DFT results

A surface Hf atom (bonded to 6 O, and to N of the adsorbate; 0.8 Å below the adsorbate-free surface's top heavy atom; one of 2 alike) beside intact adsorbed ZrCp(NMe2)3 on HfO₂(-111) (monoclinic, clean surface) (0.76 nm⁻² coverage) was studied in HSE06 ΔSCF on r²SCAN+rVV10 geometries (remark: its lab check passed, but had no case like this; less sure for a transition metal in a compound), where its E_B(Hf 4f7/2) − E_B(substrate Hf 4f7/2) equals -0.23 eV.